First-principles data

Crystal & Case & Functional & Remark & 0 K thermochemical limit for the reaction [eV] \\
\hline
gas-phase electron-impact dissociative ionization IrOI + e⁻ → O⁺ + IrI + 2e⁻ & - & PBE0-D3(BJ)//ωB97X-D3(BJ) & not checked against measurements; a ground state's spin is unsure & 18.61 \\
dissociative electron capture by C$_2$H$_3$Cl in the gas phase giving CHCl + CH$_2$⁻ & parent molecule: chloroethylene & B2GP-PLYP-D3(BJ)//ωB97X-D3(BJ) & not checked against measurements; a ground state's spin is unsure & 6.50 \\
O⁻ formation from gaseous SeO$_2$F by electron-induced ion-pair dissociation, leaving SeOF⁺ & - & PBE0-D3(BJ)//ωB97X-D3(BJ) & not checked against measurements & 11.10 \\
gas-phase dissociative electron attachment e⁻ + NEt3 → CH3CH2N(CH2)CH2CH3 + CH3⁻ & parent molecule: triethylamine & PBE0-D3(BJ)//ωB97X-D3(BJ) & not checked against measurements & 3.32 \\
gas-phase dissociative electron attachment e⁻ + Ta(NtBu)Cl3 → TaCl3 + NtBu⁻ & - & B2GP-PLYP-D3(BJ)//ωB97X-D3(BJ) & not checked against measurements; a ground state's spin is unsure & 6.40 \\
electron-attachment-induced cleavage of vapor-phase PbS$_2$ into neutral PbS and the atomic sulfur anion & - & r2SCAN-D4//ωB97X-D3(BJ) & not checked against measurements & -0.21 \\
dissociative electron capture by HSCH$_2$CH$_2$SH in the gas phase giving CH$_2$CH$_2$SH + SH⁻ & parent molecule: 1,2-ethanedithiol & r2SCAN-D4//ωB97X-D3(BJ) & not checked against measurements & 0.67 \\
Te⁺ production in the gas phase through e⁻ + TeI → Te⁺ + I + 2e⁻ & - & B2GP-PLYP-D3(BJ)//ωB97X-D3(BJ) & not checked against measurements & 10.67 \\
gas-phase dissociative electron attachment e⁻ + B(OMe)2 → B(OMe) + OCH3⁻ & - & PBE0-D3(BJ)//ωB97X-D3(BJ) & not checked against measurements & 2.35 \\
TeOBr$_2$⁺ + O + 2e⁻ channel in electron ionization of gaseous TeO$_2$Br$_2$ & - & ωB97M-V//ωB97X-D3(BJ) & not checked against measurements; unsure, as CCSD(T) disagrees & 11.86 \\
the gas-phase dissociative electron attachment e⁻ + WClBr3 → WBr3⁻ + Cl & - & PBE0-D3(BJ)//ωB97X-D3(BJ) & not checked against measurements & 1.88 \\
gas-phase electron-impact dissociative ionization NbF$_4$ + e⁻ → F⁺ + NbF$_3$ + 2e⁻ & - & B2GP-PLYP-D3(BJ)//ωB97X-D3(BJ) & not checked against measurements; a ground state's spin is unsure & 23.07 \\
gas-phase dissociative ionization e⁻ + InMe2(OSiMe3) → InMe2⁺ + OSiMe3 + 2 e⁻ & - & r2SCAN-D4//ωB97X-D3(BJ) & not checked against measurements & 9.88 \\
the gas-phase dissociative electron attachment e⁻ + V(iPr)Cl3 → V(iPr)Cl2⁻ (rearranged) + Cl & - & B2GP-PLYP-D3(BJ)//ωB97X-D3(BJ) & not checked against measurements; spin-contaminated & 1.34 \\
the gas-phase dissociative electron attachment e⁻ + PH2Me → PHMe + H⁻ & - & ωB97M-V//ωB97X-D3(BJ) & not checked against measurements & 2.68 \\
dissociative electron capture by Mn(OAc) to form Mn + OAc⁻ in the gas phase & - & ωB97M-V//ωB97X-D3(BJ) & not checked against measurements & 0.33 \\
gas-phase dissociative electron attachment e⁻ + Ti(iPr)(OMe)3 → Ti(OMe)3 + iPr⁻ & - & PBE0-D3(BJ)//ωB97X-D3(BJ) & not checked against measurements & 2.41 \\
electron-attachment-induced cleavage of vapor-phase GeI$_2$ into neutral GeI and the atomic iodine anion & - & ωB97M-V//ωB97X-D3(BJ) & not checked against measurements & -0.37 \\
the gas-phase dissociative electron attachment e⁻ + GaMe3(NCMe) → GaMe2(NCMe) + CH3⁻ & NCMe: acetonitrile & ωB97M-V//ωB97X-D3(BJ) & not checked against measurements & 3.27 \\
gas-phase DEA reaction S(O)H$_2$ + e⁻ → S(O)H⁻ + H & - & PBE0-D3(BJ)//ωB97X-D3(BJ) & not checked against measurements & 1.17 \\
gas-phase DEA pathway of SiCl(NH$_3$) with SiCl⁻ as the ionic fragment and NH$_3$ as the neutral fragment & - & ωB97M-V//ωB97X-D3(BJ) & not checked against measurements & -0.28 \\
gas-phase electron-impact dissociative ionization Si(CF$_3$)Cl + e⁻ → Cl⁺ + Si(CF$_3$) + 2e⁻ & - & PBE0-D3(BJ)//ωB97X-D3(BJ) & not checked against measurements & 17.41 \\
gas-phase dissociative ionization e⁻ + SnMe(NH2)3 → SnMe(NH2)2⁺ + NH2 + 2 e⁻ & - & B2GP-PLYP-D3(BJ)//ωB97X-D3(BJ) & not checked against measurements & 9.40 \\
gas-phase dissociative electron attachment e⁻ + InMe2(CH2SiMe3) → InMe2 + CH2SiMe3⁻ & - & r2SCAN-D4//ωB97X-D3(BJ) & not checked against measurements & 1.81 \\